tetragonal Mn1 Rh3 Zr4 (P4/mmm, tetragonal), (110) surface, 6.8 Å film; r2SCAN+rVV10; spin polarization near the Fermi level -24.34 %; highest spin moment of any atom 3.691 Bohr magnetons
monoclinic Mo3 Ta4 (C2/m, monoclinic), (100) surface, 15.2 Å film; vdW-DF3-opt1; electron work function 4.30 eV